First-principles data

Within SevenNet-l3i5+D3(BJ) (machine-learned potential), AgZn2AlO4 [I-42m] is found to have a volume of 12.4 Å³ per atom.

Within GGA-PBEsol, Rh2LaSi2N [I4/mmm] (remark: without LO-TO splitting) is found to have a top optical phonon of 976 cm⁻¹.